* CaLaPd2Sb in Imm2: r2SCAN bulk modulus B0 80 GPa
* Sc2MoSi2 in C2/m: r2SCAN mean atomic volume 17.9 Å^3/atom
* Cu3Ta7O19 in P63/m, hexagonal, (10-10) face: r2SCAN surface energy per unit area 1.41 J m-2
* Mg3B2N4 in Ccce, orthorhombic, (1 0 2) face: r2SCAN surface energy per unit area 0.90 J m-2
* TlPbY15Ni15O56 in R-3m, rhombohedral: r²SCAN+U net spin moment 0.00 μ_B/atom
* Sr24AgSi7O8 in Pm, monoclinic: r²SCAN+rVV10 net spin moment 0.00 μ_B/atom
* ZnS in R3m, rhombohedral: DD-RSH-CAM with spin-orbit coupling calculated energy gap 4.07 eV [measured: ZnS (sphalerite, F-43m): band gap 3.54 eV (298 K)]
* Nb3Se7 in P63/m, hexagonal: vdW-DF-cx calculated energy gap 0.00 eV
* cubic antiperovskite Ca3SnO: r²SCAN+rVV10 formation energy per atom -1.85 eV/atom
* Hf2SiC in P63/mmc: r2SCAN calculated energy gap 0.00 eV
* CsTaO3 in Pbcm: r2SCAN bulk modulus B0 22 GPa
* BaCa8Ga9Ta3Si6O42 in C2, monoclinic: r²SCANh net spin moment 0.00 μ_B/atom
* ZnP2 in Pna21, orthorhombic: derived from a search for surface states (r²SCAN) bulk bandgap retention at the surface with a semilocal functional 100 %
* Ba2Sr3V3O13 in P-3: r²SCAN+U formation energy per atom -2.99 eV/atom
* LaLu2O3N in Pnma, orthorhombic: r2SCAN formation energy per atom -3.21 eV/atom
* bixbyite Al2O3 in Ia-3, cubic, ion: O, by: vacancy, directions: 3: r²SCAN (on a learned potential's structures, which DFT didn't relax again where its forces were small, with any size correction from that potential's own relaxations) oxygen vacancy migration energy for three-dimensional diffusion 0.76 eV